LiSbS2 (P4/mmm), at 4 GPa / DFT (PBEsol) / density 4.338 g/cm³ / mean distance to the nearest neighbour 2.581 Å / shortest distance from Li to another atom 2.581 Å
TaNbO5 (C2/m) / WC / calculated smallest direct gap 1.837 eV